Simulation summary

hexagonal Ba3HfTa2S9 in P63/mmc, gap: own, wavelength: 248, period: 100, width: 30, height: 150 by r²SCAN, with independent particles → Re(ñ) of the film at 248 nm 2.24, extinction coefficient k of the film at 248 nm 1.30